* Gd2ScO4Cl in #107: DFT-r2SCAN maximum local magnetic moment 6.88 μ_B, saturation magnetization 0.00 T, energy by which FM order is favored over the best competing order -3 meV per magnetic atom